{"compound": "bare CoSi2(111), ending in a Si-Co-Si trilayer", "system": "ordered monolayer of the amine C8H19N (R-NH2 → RNH2*, R = octyl), 3.28 molecules per nm², 2 per cell", "method": "BEEF-vdW on rev-vdW-DF2 geometries", "remark": "this kind of calculation missed its lab check; such changes were mostly too negative", "change in work function on coating [eV]": -2.81}
{"compound": "adsorbate-free Ag(111) surface", "system": "ordered monolayer of the thiol C6HF5S (R-SH → RS* + ½ H2, R = pentafluorophenyl), molecular coverage 2.78 nm⁻², 1 per periodic cell", "method": "optB88-vdW on rev-vdW-DF2 geometries", "remark": "this kind of calculation missed its lab check; without the metal adatoms that real thiolates bind; such changes were mostly too negative; noisy by about 0.05 eV", "change in work function on coating [eV]": 0.81}